{"compound": "orthorhombic TiGe7O16", "space_group": "Cmmm, no. 65", "method": "r2SCAN meta-GGA", "G [GPa]": 143, "tensile modulus [GPa]": 361}